{"compound": "SnSb2O6", "space_group": "C2/c", "system": "-2.4% biaxial strain in the (001) plane, other dimensions held", "method": "r2SCAN meta-GGA", "calculated band gap [eV]": 0.0}
{"compound": "InSbSTe2", "space_group": "Cm", "method": "DFT-LDA", "calculated band gap [eV]": 0.0}
{"compound": "NaSrHfNbO6", "space_group": "F-43m", "method": "HSE06@PBE", "calculated band gap [eV]": 4.4}
{"compound": "Ge2TeSe6", "space_group": "C2/m", "system": "+1.6% biaxial strain in the (010) plane", "method": "OFR2", "calculated band gap [eV]": 0.0}
{"compound": "AgAu2Pb", "space_group": "Cmc21", "system": "-2.25% biaxial strain in the (100) plane, other dimensions held", "method": "HSE06 hybrid DFT", "calculated band gap [eV]": 0.0}
{"compound": "bismuth gallium chloride BiGaCl6", "space_group": "R-3", "system": "on the lattice of BiAlCl6", "method": "MS2", "calculated band gap [eV]": 2.8}
{"compound": "CaBiO2Br", "space_group": "C2/m", "method": "HSE06 hybrid DFT", "calculated band gap [eV]": 3.1}
{"compound": "Ag-Cu-Al compound AgCuAl", "space_group": "Imma", "method": "DFT-LDA", "calculated band gap [eV]": 0.0}